crystal & symmetry & system & method & remark & result \\
\hline
AlB2N2P & #156 & carbon-for-phosphorus substitution (3-fold site), C doping level: 12.5% & TASK & doubtful: the k-mesh, or the interpolation on it, may be too coarse & D(E) averaged from about 0.4 eV below to about 0.4 eV above E_F 0.075 states/eV per atom \\
GaIn5P2Sb4 & #8 & neutral indium vacancy (site 3 of 5), simulation box of 24 atoms & DFT-HSE06 & - & D(E) averaged from about 0.4 eV below to about 0.4 eV above E_F 0.252 states/eV per atom \\
Cu3SiTe4 & I-42m & - & DFT-r2SCAN & - & D(E) averaged from about 0.4 eV below to about 0.4 eV above E_F 0.440 states/eV per atom \\
AsCNbTi & #164 & boron-for-carbon substitution (next to 6 Nb), 1 out of 8 & r2SCAN+SOC & - & D(E) averaged from about 0.4 eV below to about 0.4 eV above E_F 0.294 states/eV per atom \\
GeHfTi & #129 & - & DFT-HSE06 & - & D(E) averaged from about 0.4 eV below to about 0.4 eV above E_F 0.583 states/eV per atom \\
In4Ga3Te6Se & P-1 & - & DFT-r2SCAN & - & D(E) averaged from about 0.4 eV below to about 0.4 eV above E_F 0.422 states/eV per atom \\
Nb2S8TaW & #44 & neutral tantalum antisite on the niobium site, simulation box of 24 atoms & DFT (LDA) & doubtful: the cells may differ in a second way, such as a distortion that only some of them made, so their differences needn't come from the stated change & D(E) averaged from about 0.4 eV below to about 0.4 eV above E_F 0.554 states/eV per atom \\
1T-PtSe2 & P-3m1 & Fe substituting for Pt, 1 in 9 & vdW-DF-cx & - & D(E) averaged from about 0.4 eV below to about 0.4 eV above E_F 0.322 states/eV per atom; spin polarisation near the Fermi level -32.31 %; net magnetic moment of the simulation cell (spin only) 1.113 Bohr magnetons; largest single-site spin moment (m_max) 1.181 Bohr magnetons \\
Cu3SbTe4 & Pmn21 & Mo substituting for Sb, 1 in 4 & DFT-PBEsol & - & D(E) averaged from about 0.4 eV below to about 0.4 eV above E_F 0.413 states/eV per atom \\
Mo5NbP7Ta & #156 & neutral phosphorus self-interstitial, simulation box of 42 atoms & DFT-r2SCAN & - & D(E) averaged from about 0.4 eV below to about 0.4 eV above E_F 0.448 states/eV per atom \\
Au2CaIn & #225 & mercury-for-gold substitution, 1 out of 16 & rMS-RPBEl & - & D(E) averaged from about 0.4 eV below to about 0.4 eV above E_F 0.357 states/eV per atom \\
Sc4IrNiCu2 & R-3m & - & r2SCAN+SOC & - & D(E) averaged from about 0.4 eV below to about 0.4 eV above E_F 0.623 states/eV per atom \\